Computed values

RbMnBr3 (P63/mmc), (10-10) surface, 13.2 Å film
functional: PBE
average nearest-neighbour interatomic distance: 2.876 angstrom
z$_{max}$ − z$_{min}$ of the slab's atomic positions: 10.93 angstrom
shortest interatomic contact: 2.662 angstrom

HfSnS$_{2}$Se$_{2}$ (Pm), atomically thin sheet, 2 ML
functional: PBE+D3(BJ)
average nearest-neighbour interatomic distance: 2.592 angstrom
thickness between the outermost atoms: 9.238 angstrom
mean spacing of neighbouring layers: 6.014 angstrom

Sr2ZrTiO6 (I4/m), (100) surface, 8.5 Å film
functional: PBE
average nearest-neighbour interatomic distance: 2.059 angstrom
z$_{max}$ − z$_{min}$ of the slab's atomic positions: 7.726 angstrom
shortest interatomic contact: 1.767 angstrom

NbP (P-6m2), (11-20) surface, 8.2 Å film
functional: PBEsol
average nearest-neighbour interatomic distance: 2.472 angstrom
z$_{max}$ − z$_{min}$ of the slab's atomic positions: 6.535 angstrom
shortest interatomic contact: 2.432 angstrom